Computed values

Calculations on dissociative ionization of gaseous GeH3(SH) to GeH3⁺ + SH + 2e⁻ by electron impact with PBE0-D3(BJ)//ωB97X-D3(BJ) (remark: not checked against measurements) yield a thermochemical threshold energy at 0 K of 11.28 eV.

Calculations on the gas-phase dissociative electron attachment e⁻ + Mo(acac) → Mo + acac⁻ (acac: acetylacetonato) with ωB97M-V//ωB97X-D3(BJ) (remark: not checked against measurements; a ground state's spin is unsure) yield a thermochemical threshold energy at 0 K of 0.42 eV.

Calculations on electron-impact ion-pair formation from gas-phase TeO2(OH)2 giving TeO(OH)2⁺ and O⁻ with r2SCAN-D4//ωB97X-D3(BJ) (remark: not checked against measurements) yield a thermochemical threshold energy at 0 K of 10.66 eV.

Calculations on the CHF2CFOCH2CF3⁺ + F + 2e⁻ channel in electron ionization of gaseous CF3CH2OCF2CHF2 (parent molecule: 1,1,2,2-tetrafluoroethyl 2,2,2-trifluoroethyl ether) with r2SCAN-D4//ωB97X-D3(BJ) yield a thermochemical threshold energy at 0 K of 12.72 eV.

With B2GP-PLYP-D3(BJ)//ωB97X-D3(BJ), we obtain for the gas-phase dissociative ionization e⁻ + GaMe2(dmp) → GaMe2 + dmp⁺ (rearranged) + 2 e⁻ (dmp: 3-dimethylaminopropyl) (remark: not checked against measurements) a thermochemical threshold energy at 0 K of 8.79 eV.

With B2GP-PLYP-D3(BJ)//ωB97X-D3(BJ), we obtain for electron-impact ion-pair formation from gas-phase CH3CHF giving C2H3F⁺ and H⁻ (parent molecule: 1-fluoroethyl radical) (remark: not checked against measurements) a thermochemical threshold energy at 0 K of 11.16 eV.

With r2SCAN-D4//ωB97X-D3(BJ), we obtain for dissociative electron capture by gaseous SbI3 to give SbI2 + I⁻ (remark: not checked against measurements) a thermochemical threshold energy at 0 K of -0.98 eV.

With CCSD(T)//ωB97X-D3(BJ), we obtain for the gas-phase dissociative electron attachment e⁻ + AlF3(OMe2) → AlF2(OMe2)⁻ (as loosely held pieces) + F (remark: not checked against measurements) a thermochemical threshold energy at 0 K of 5.98 eV.

With B2GP-PLYP-D3(BJ)//ωB97X-D3(BJ), we obtain for dissociative ionization of gaseous MoO2Cl(NH2) to MoO2Cl⁺ + NH2 + 2e⁻ by electron impact (remark: not checked against measurements) a thermochemical threshold energy at 0 K of 13.09 eV.

Calculations on the TaCl3(NC4H8)⁺ + Cl + 2e⁻ channel in electron ionization of gaseous TaCl4(NC4H8) (ligand: pyrrolidino) with r2SCAN-D4//ωB97X-D3(BJ) (remark: not checked against measurements) yield a thermochemical threshold energy at 0 K of 10.14 eV.

With PBE0-D3(BJ)//ωB97X-D3(BJ), we obtain for ion-pair dissociation of gaseous Ag(N2) into Ag⁻ and N2⁺ by electron impact (remark: not checked against measurements) a thermochemical threshold energy at 0 K of 14.63 eV.

With r2SCAN-D4//ωB97X-D3(BJ), we obtain for the gas-phase ion-pair formation e⁻ + Fe(CO)4(CNMe) → Fe(CO)3(CNMe)⁻ + CO⁺ + e⁻ (CNMe: methyl isocyanide) (remark: not checked against measurements; the double hybrid and the other functionals disagree) a thermochemical threshold energy at 0 K of 13.65 eV.

Calculations on dissociative electron attachment to gas-phase GeH2(SiH3) forming SiH3⁻ and GeH2 with r2SCAN-D4//ωB97X-D3(BJ) (remark: not checked against measurements) yield a thermochemical threshold energy at 0 K of 0.91 eV.

Calculations on the MoOClBr⁺ + O + 2e⁻ channel in electron ionization of gaseous MoO2ClBr with r2SCAN-D4//ωB97X-D3(BJ) (remark: not checked against measurements) yield a thermochemical threshold energy at 0 K of 15.23 eV.

With r2SCAN-D4//ωB97X-D3(BJ), we obtain for dissociative electron attachment to gas-phase SnCl3(NSi2H6) forming NSi2H6⁻ and SnCl3 (remark: not checked against measurements) a thermochemical threshold energy at 0 K of 0.13 eV.

Calculations on the gas-phase dissociative electron attachment e⁻ + CoCp(N2) → CoCp⁻ + N2 with ωB97M-V//ωB97X-D3(BJ) (remark: not checked against measurements; a structure keeps a stray imaginary mode) yield a thermochemical threshold energy at 0 K of 0.22 eV.